Computed values

## InTaO4 (010)/Bi (0001) interface
r2SCAN+rVV10 with HSE06 band edges results
electron Schottky barrier: 2.08 eV

## TiN contact to AlGaN2 (0001)
r2SCAN with HSE06 band edges results
remark: this method failed its lab check
electron Schottky barrier: 2.07 eV
hole Schottky barrier: 2.12 eV